Computed values

DFT (PBEsol) gives a Cr dopant on a B site in zinc blende BP (space group F-43m) (net charge -1 e) (remark: from a small supercell, whose images affect the defect strongly) a shortest Cr–P distance around Cr (×4) of 2.12 Å and a spring constant along the Cr–P axis for each of the 4 nearest P atoms of 15.9 eV/Å².